Formula, System, Theory, Remark, Energy measured from the phase-separated perovskites 0.5 SrTiO3 + 0.5 CaZrO3 [meV per formula unit]
perovskite-type SrTiO3/CaZrO3 superlattice with (001) interfaces, "alternating layers 1 and 1 cation planes thick, mechanically free", PBEsol, not checked against measurements, 130.7